* MoSi₃C₄ [Cm, no. 8]: DFT-PBE unit-cell parameter a 20.83 angstrom, b-axis lattice constant 3.149 angstrom, lattice parameter c 5.526 angstrom